DFT results

We ran BEEF-vdW on GaAl6P4As3 [R3m] and found that its hole mass (harmonic mean over directions) is 0.355 m_e.

When Mn2ZnAu3 [Cmmm] is calculated with PBEsol+DMFT, the largest lasting moment of a d shell in the paramagnet is 3.767 μB and the largest instantaneous moment of a d shell is 3.861 μB.

We ran LDA on Pt2CuAl4 [R-3m] (remark: doubtful: it includes the strain energy of another functional's geometry) and found that its formation energy is -0.77 eV/atom.

We ran PBEsol on NbTaTi2O8 [C222] and found that its density of states within about 0.4 eV of the Fermi level is 0.611 states/eV per atom, its spin polarisation near the Fermi level is 41.74 % and its largest spin moment on one atom is 0.454 μB.

We ran OFR2 on ZrGeTe4 [Cmc2_1] (at 1.5 GPa) and found that its computed smallest direct gap is 0.360 eV.

When Ta2RuC [P63/mmc] (at 15 GPa) is calculated with HSEsol, the density of states within about 0.2 eV of the Fermi level is 0.430 states/eV per atom.

We ran optB86b-vdW on MgPd4Zn3 [P4/mmm] and found that its formation energy is -0.61 eV/atom.

When InY2Al4N7 [R3m] is calculated with r2SCAN, the density is 4.485 g/cm³, the mean distance to the nearest neighbour is 1.970 Å, the lattice constant a is 3.310 Å, the lattice constant c is 58.38 Å and the mean distance from the Y site to its 4 nearest neighbours is 2.192 Å.

When Ta2WMoN4 [P3m1] is calculated with PET-OMAD-S (machine-learned potential), the elastic constant C44 is 236.9 GPa, the Poisson's ratio (Hill average) is 0.230, the longitudinal speed of sound in a polycrystal is 6.714 km/s, the transverse speed of sound in a polycrystal is 3.977 km/s and the elastic Debye temperature is 603.2 K.

We ran r2SCAN on AgAlSiTe2Se2 [C2] (C2 order with 100% unlike pairs) and found that its volume is 28.0 Å³/atom.

We ran MVS on Ca2CrI6 [P-31m] (at 1 GPa) and found that its net magnetic moment is 0.44 μB/atom.

We ran SCAN on ScIn3N4 [P-43m] and found that its computed smallest direct gap is 1.392 eV.

When CeSeF [P6_3/mmc] is calculated with PBEsol, the computed band gap is 0.00 eV.

We ran r2SCAN on Ru2CoPt4Cu [P4/mmm] and found that its lattice constant a is 3.840 Å, its lattice constant c is 7.670 Å, its density is 16.23 g/cm³ and its mean distance to the nearest neighbour is 2.708 Å.

When MoCuCo [P2_1/m] is calculated with r2SCAN, the density of states within about 0.2 eV of the Fermi level is 0.449 states/eV per atom.

When Ga2Al3AsSb4 [Cm] (+1% uniaxial strain along [010]) is calculated with mBJ, the hole mass (harmonic mean over directions) is 0.214 m_e.

We ran LDA on Ca2BiTaO6 [C2/m] and found that its computed band gap is 2.20 eV.

When CdMnTe2 [Cm] (-2% biaxial strain in the (001) plane) is calculated with SevenNet-0 (machine-learned potential), the volume is 33.5 Å³/atom.

When PtAgCuAl5 [P3m1] is calculated with MACE-MPA-0 (machine-learned potential), the volume is 16.2 Å³/atom.

We ran r2SCAN on Ba3Ag3AlCd2Ge6 [F222] and found that its density of states within about 0.4 eV of the Fermi level is 0.252 states/eV per atom.

We ran HSE06+D3(BJ) on Zn2In2S2Se3 [P-3m1] and found that its volume is 22.5 Å³/atom.

When hexagonal NbB2 (+2.4% biaxial strain in the (10-10) plane) is calculated with PBEsol, the density of states within about 0.2 eV of the Fermi level is 0.364 states/eV per atom, the mean Fermi velocity is 7.807 10⁵ m/s, the energy relative to the unstrained cell is 20.12 meV/atom and the mean in-plane stress, positive in tension is 14.29 GPa.

When EuPd2Si2 [P4/nmm] is calculated with HSE06, the bulk modulus is 106 GPa.

We ran GFN1-xTB (tight binding) on TiO3 [Cmcm] (remark: doubtful) and found that its mean electron effective mass is 4.11 m_e.

When KLaSn2O6 [P4/mmm] is calculated with revTPSS, the computed smallest direct gap is 1.983 eV.

We ran r2SCAN on CuBiS2 [I-42d] and found that its computed smallest direct gap is 0.430 eV. Measurements on CuBiS2 (Pnma) find a band gap of 1.65 eV (approximate value).

We ran HSE06 on Ag2HfSO6 [Fm-3m] and found that its mean electron effective mass is 0.34 m_e.

We ran HSE06 on Ba2CoAl [R3m] and found that its lowest optical phonon at the zone centre (negative if imaginary) is 30.27 cm⁻¹.

When Nb4SiC3 [P6_3/mmc] (on the lattice of Nb4GaC3) is calculated with PBEsol, the density of states within about 0.4 eV of the Fermi level is 0.462 states/eV per atom.

We ran r2SCAN on Ni7Pt2 [P-31m] and found that its density of states within about 0.2 eV of the Fermi level is 1.329 states/eV per atom, its spin polarisation near the Fermi level is -77.82 % and its largest spin moment on one atom is 0.834 μB.

When FeCuNi3 [Imm2] is calculated with HSE03, the net magnetic moment is 1.08 μB/atom.

When Cs2NaNF6 [Fm-3m] is calculated with GW (G₀W₀@PBE), the computed smallest direct gap is 5.524 eV.